Calculated properties

At the DFT-PBEsol level, a (0 0 1) slab of scandium sesquiselenide [Fddd] (5.7 Å thick layer) shows an ionization energy of 5.08 eV.